Calculated properties

hexagonal La2O3 (P-3m1), N on O's site next to N on O's site, charge +3, at a 4-fold site of O, C2h symmetry / HSE06 at r2SCAN's lattice / length of the defect's N-N bond: 1.169 Å
h-BN, Be-for-B substitution next to N on the B site, at the measured lattice, charge +1, Cs symmetry / RPBE / nitrogen–nitrogen bond distance (shortest in the defect centre): 1.303 Å / average Be–N bond length over 2 bonds to the defect Be: 1.522 Å
rhombohedral LaAlO₃ (R-3c), N-for-O substitution next to a N-for-O substitution, charge +1, C1 symmetry / HSE06 at r2SCAN's lattice / length of the defect's N-N bond: 1.393 Å
hexagonal GaN, Si-for-Ga substitution next to a N self-interstitial, charge +1, Cs symmetry / PBEsol at r2SCAN's lattice / length of the defect's N-N bond: 1.346 Å / shortest Si–N bond length at the defect: 1.711 Å
wurtzite AlN (P6₃mc), N self-interstitial, charge 0, Cs symmetry / RPBE at r2SCAN's lattice / length of the defect's N-N bond: 1.384 Å
monoclinic Ga₂O₃, N-for-O substitution next to a N-for-O substitution, charge +2, at a 3-fold site of O, Ci symmetry / RPBE at r2SCAN's lattice / length of the defect's N-N bond: 1.249 Å